reduced-density amorphous InGaZnO4 (ρ = 5.53 g cm⁻³), Ga atom (neighbours O at 1.79, 1.82, 1.88 and 1.90 Å; nearest metal In at 2.96 Å; 3.01 Å from the defect) at interstitial H (charge +1; as a hydroxyl; nearest metals In at 2.6 Å, Ga at 2.6 Å, In at 3.0 Å, Ga at 3.0 Å and Zn at 3.5 Å)
functional: DFT-r2SCAN
remark: such values missed their lab check; a learned potential made the glass; includes a lasting rearrangement of the glass
quadrupole coupling C_Q of ⁷¹Ga: 22.2 MHz
field-gradient asymmetry η: 0.51

amorphous SiO2 with 4.1 OH per 100 Å² of surface, reaction [C2H2N3]* + Ru(EtCp)2 → EtCp* + [C2H2N3]Ru(EtCp) (Ru(EtCp)2 = bis(ethylcyclopentadienyl)ruthenium) at a full inhibitor layer of 1,2,4-triazole (bound by triazole + OH* → C2H2N3* + H2O; 3.4 per nm²), 1.45 nm² supercell
functional: r2SCAN+rVV10
remark: not checked against measurements; one patch of a glass that a learned potential made; the slab has a lower form
reaction energy (from the separated reactants to the separated products): 2.43 eV